{"compound": "kotulskite (PdTe)", "space_group": "P63/mmc", "system": "+2.4% biaxial strain in the (10-10) plane, other dimensions held", "observed": "unstrained PdTe (NiAs type, P63/mmc): band gap 0 eV (a metal, no gap)", "method": "HSE06", "calculated E_gap [eV]": 0.00}
{"compound": "CaO2", "space_group": "C2/c", "method": "r²SCAN", "calculated E_gap [eV]": 3.56}
{"compound": "GaAl4As4Sb", "space_group": "I-4m2", "method": "mBJ", "calculated E_gap [eV]": 1.60}
{"compound": "Mg2SrWO6", "space_group": "C2/m", "system": "lattice parameters set to Cd2SrWO6 values", "method": "TASK", "calculated E_gap [eV]": 3.33}